First-principles data

formula & case & functional & remark & result \\
\hline
SnF₄ (001) surface & ligand transfer F* + SiCl3(CH3) → Cl* + SiFCl2(CH3), which hands Cl to a top Sn atom (originally bonded to 6 F), simulation cell with a 1.65 nm² cross-section parallel to the surface & rev-vdW-DF2//r2SCAN+rVV10 & r2SCAN+rVV10 missed its lab check on barriers & activation energy Ea, referenced to the adsorbed state 0.80 eV; TS energy relative to separated reactants 0.52 eV; reverse barrier from the adsorbed products 1.66 eV; overall activation barrier including product desorption (maximum energy increase from any state to a subsequent one) 0.80 eV \\
α-cristobalite SiO₂(101) surface with 4.9 single silanol groups/nm² & reaction Zn-O-H* + LaCp3 → Zn-O-La(C5H5)2* + CpH (next cycle's ligand exchange; following O-H* + ZnMe2 → O-ZnMe* + CH4 and then O-ZnMe* + H2O → O-Zn(OH)* + CH4; the grafted Zn is bonded to one O and one OH of the surface), calculated in a cell of 1.63 square nanometers & HSE06-D3(BJ)//r2SCAN+rVV10 with a ωB97M-V cluster correction & r2SCAN+rVV10 missed its lab check on barriers; other bonds change too & forward barrier from the adsorbed state 0.56 eV; ETS relative to the separated reactants -1.14 eV; reverse barrier from the adsorbed products 0.80 eV; overall Ea (max. rise from any state to a later state, incl. desorption) 0.76 eV \\
GaN(101̄0) with all top-layer Ga and N atoms singly terminated by OH and H, respectively & etch step *Ga + *OH + HF(g) + NH3(g) → *Ga-F + H2O(g) + NH3(g) (HF turning OH into H2O, with NH3 as the proton's relay), computational cell spanning 0.99 nm² in the surface plane & RPBE//r2SCAN+rVV10 & not checked against measurements; a higher saddle may lie on the way; the saddle covers only a later part of the step & barrier height above the first point on the reaction path 0.55 eV; barrier height relative to the separated reactants -0.17 eV; overall Ea (max. rise from any state to a later one, incl. desorption) 0.55 eV \\
Ge(100)-(2×1), with one SH and one H on each dimer, and every SH on the same side of the row & etch step (*Ge)2(*GeH)Ge(SH) + HF(g) → (*Ge)2(*GeH)GeF + H2S(g) (HF replacing SH), at the Ge that starts bonded to S at 2.27, Ge at 2.45, Ge at 2.46 and Ge at 2.51 Å, whose 2.27 Å bond breaks, 1.28 nm² cell & HSE06-D3(BJ)//r2SCAN+rVV10 & r2SCAN+rVV10 missed its lab check on barriers & forward barrier from the adsorbed state 1.34 eV; barrier height relative to the separated reactants 0.90 eV; reverse barrier from the adsorbed products 0.88 eV \\
NH₂/NH-terminated a-Si₃N₄ (4.3 NH₂ nm⁻², 4.3 NH nm⁻²) & etch step (*N)2SiF2 + HF(g) + HF(g) → (*N)SiF3 + *NH + HF(g) (HF breaking the Si-N back bond, with a second HF as the proton's relay; once the site has reacted with 1 HF), Si site with initial bond lengths Si-F 1.59, 1.61 Å and Si-N 1.73, 1.75 Å, breaking the 1.73 Å bond, 1.16 nm² cell & HSE06-D3(BJ)//r2SCAN+rVV10 with a ωB97M-V cluster correction & r2SCAN+rVV10 missed its lab check on barriers; a higher saddle may lie on the way; a proton is already shared or passed in the adsorbed state; its edge-sharing tetrahedra may be unusually reactive; one patch of a glass that a learned potential made; one site of one small amorphous model; the surface is metastable, as it has a lower form & forward barrier from the adsorbed state 1.55 eV; overall Ea (max. rise from any state to a later one, incl. desorption) 1.55 eV \\
GaSb (110) surface, otherwise clean & reaction AsH3(g) + Cl* → AsH2* + HCl(g) (exchange with a surface group; the molecule's H atom bonds to the surface group's Cl atom, and the rest of the molecule stays on the surface) at a surface Ga atom, next to an H-covered Sb atom, in-plane cell area 1.58 nm² & HSE06-D3(BJ)//r2SCAN+rVV10 & not checked against measurements & Ea (relative to the adsorbed state) 0.84 eV; transition state energy with respect to the isolated reactants -0.17 eV; reverse barrier from the adsorbed products 0.02 eV; effective energy barrier including the desorption step (largest climb from any state to any later state) 1.41 eV \\
bare monoclinic ZrO₂(1̄11) & reaction Ti(NMe2)4 → Ti(NMe2)3* + NMe2* (dissociative adsorption), calculated in a cell of 1.33 square nanometers & rev-vdW-DF2//r2SCAN+rVV10 & r2SCAN+rVV10 missed its lab check on barriers; a higher saddle may lie on the way & forward barrier from the adsorbed state 0.69 eV; ETS relative to the separated reactants -1.82 eV; activation barrier for the reverse reaction 0.05 eV; maximum cumulative rise in energy from any state to a later one on the reaction profile, net of any dips 0.69 eV \\
Si(100)-2×1 with the dangling bond of every dimer atom saturated by one F & etch step (*Si)2(*SiF)SiF + HF(g) → (*Si)2SiF2 + *SiHF (HF breaking the Si-Si dimer bond; biaxially strained by +2%), computational cell spanning 1.23 nm² in the surface plane & HSE06-D3(BJ)//r2SCAN+rVV10 with a ωB97M-V cluster correction & r2SCAN+rVV10 missed its lab check on barriers & forward barrier from the adsorbed state 1.60 eV \\
otherwise H-covered cubic SiC(001)-2×1 (3C polytype) & reaction CH3* + H* → CH2* + H2(g) (elimination from an adsorbed fragment; the group's H leaves with the other site's H) at the two atoms of one dimer (Si-CH3 and Si-H), cell cross-section 1.52 nm² parallel to the surface & rev-vdW-DF2//r2SCAN+rVV10 & not checked against measurements; a spin crossing wasn't calculated & forward activation energy 3.31 eV; reverse barrier from the adsorbed products 0.02 eV \\
fluorinated (111) surface of bixbyite In₂O₃ (10.1 F per nm²) & etch step *InF3 + HF(g) → *InF3-F + H (on 1 O) (HF splitting its H-F bond), at a site with one In that starts bonded to O at 2.09, O at 2.17, O at 2.29, F at 2.11, F at 2.16 and F at 2.24 Å, 1.78 nm² cell & rev-vdW-DF2//r2SCAN+rVV10 & not checked against measurements; a barrierless path may exist; a higher saddle may lie on the way; a lower path may exist; a surface atom is also pulled from its site; the surface has many forms, and lower ones may exist & forward barrier from the adsorbed state 1.20 eV; barrier height relative to the separated reactants 0.38 eV; reverse barrier height 0.52 eV \\
5-fold site of α-AlF₃(011̄2) & ligand transfer F* + SiCl4 → Cl* + SiFCl3, which hands Cl to a top Al atom (originally bonded to 5 F; already with 1 Cl in place of as many F), simulation cell with a 1.92 nm² cross-section parallel to the surface & RPBE//r2SCAN+rVV10 & r2SCAN+rVV10 missed its lab check on barriers; other bonds change too; the barrier may be largely the molecule's release from another site & activation energy Ea, referenced to the adsorbed state 1.20 eV; TS energy relative to separated reactants 1.59 eV; reverse barrier from the adsorbed products 0.20 eV \\
clean m-WO₃(001) & etch step CH2F2(g) → CH2F (on 1 O) + F (on 1 W) (CH2F2 breaking its C-F bond), simulation cell with a 1.08 nm² cross-section parallel to the surface & rev-vdW-DF2//r2SCAN+rVV10 & not checked against measurements & activation energy Ea, referenced to the adsorbed state 1.33 eV; TS energy relative to separated reactants 0.87 eV; activation energy of the reverse reaction 1.31 eV; effective activation energy Ea,eff (largest uphill climb from any state to a later one) 1.33 eV \\